Computed values

Ag<sub>2</sub>Au<sub>2</sub>Sr (space group I4/mmm), Li at the Ag position, 1 out of 10
functional: HISS
density of states within about 0.4 eV of the Fermi energy: 0.282 states/eV per atom

Bi2Te3-type In<sub>2</sub>Te<sub>3</sub>, Ge at the Te position (6-fold site), 1 out of 21
functional: r2SCAN+SOC
density of states within about 0.4 eV of the Fermi energy: 0.384 states/eV per atom